DFT results

At the hybrid DFT (HSE06) level, trigonal FeVTe₂ in No. 164 shows a net spin moment of 0.00 μB per atom. At the r2SCAN+rVV10 level, tetragonal Ca₄As₂S in No. 122 shows a net spin moment of 0.00 μB per atom. According to DFT (r2SCAN), cubic Th (thorium) in No. 225 has a net spin moment of 0.00 μB per atom. At the DFT (r2SCAN) level, cubic Mo₂₄AgSi₇ in No. 204 shows a net spin moment of 0.00 μB per atom. According to DFT (PBEsol), orthorhombic Y₂NiGaSn₅ in No. 38 has a net spin moment of 0.00 μB per atom. According to DFT (PBEsol), orthorhombic Sc₄Sb₃Se in No. 65 has a net spin moment of 0.00 μB per atom. According to DFT (r2SCAN), trigonal AlSnO₃ in No. 162 has a net spin moment of 0.00 μB per atom. At the DFT (r2SCAN) level, cubic Sc₃₁WAg₃₂ in No. 229 shows a net spin moment of 0.00 μB per atom.